Simulation summary

SnZrPb$_{2}$O$_{6}$ (No. 123), external pressure of 8 GPa by TPSS => electron effective mass 0.27 m_e
zeta-Fe2N-type ditungsten carbide by PET-MAD-S 1.6 (machine-learned potential) => volume 12.5 Å³/atom
ordered InP$_{0.4}$As$_{0.6}$ (No. 160), +1.5% biaxial strain parallel to (11$\bar{2}$0), zero out-of-plane strain by PET-OMAD-S (machine-learned potential) => energy relative to the unstrained cell 4.938 meV/atom, mean in-plane stress, positive in tension 1.899 GPa
ordered Ge$_{0.2}$Si$_{0.8}$ (No. 160) by SCAN => theoretical smallest direct gap 1.633 eV